Computed values

r2SCAN run on Y₂CrAgC (space group P4/mmm) finished: unscreened plasma energy of free electrons = 3.32 eV, least unscreened plasma energy over polarisations = 2.84 eV, lowest plasmon = 12.68 eV, sunlight absorbed by an opaque piece = 53 %, daylight through a 10 nm film = 37 %, width of hyperbolic range = 0.00 eV
r2SCAN run on Cu₆ZnSn (space group P6̄m2) finished: unscreened plasma energy of free electrons = 7.39 eV, least unscreened plasma energy over polarisations = 6.93 eV, lowest plasmon = 13.03 eV, plasmonic quality −ε1/ε2 at 633 nm = 1.9, sunlight absorbed by an opaque piece = 23 %, daylight through a 10 nm film = 41 %
r2SCAN run on Ca4AgAu5 (space group P4/mmm) finished: unscreened plasma energy of free electrons = 5.38 eV, least unscreened plasma energy over polarisations = 4.72 eV, lowest plasmon = 10.49 eV, plasmonic quality −ε1/ε2 at 633 nm = 0.81, sunlight absorbed by an opaque piece = 33 %, daylight through a 10 nm film = 43 %
r2SCAN run on ordered NiGa₀.₈Al₀.₂ (space group P4/mmm) finished: unscreened plasma energy of free electrons = 7.07 eV, least unscreened plasma energy over polarisations = 6.80 eV, lowest plasmon = 17.83 eV, sunlight absorbed by an opaque piece = 39 %, daylight through a 10 nm film = 36 %, width of hyperbolic range = 0.00 eV